DFT (r2SCAN) gives Y₃PdCu₂ (space group P4/mmm) a DOS(E_F) of 0.68 per eV per atom.

DFT (r2SCAN) gives Zr₄TaZn₅ (space group P4/mmm) a DOS(E_F) of 0.26 per eV per atom.

DFT (r2SCAN) predicts that Y5HfN6 (space group C2/m) has a DOS(E_F) of 0.12 per eV per atom.

DFT (r2SCAN) predicts that Zr₃Co₂ (space group Immm) has a DOS(E_F) of 0.94 per eV per atom.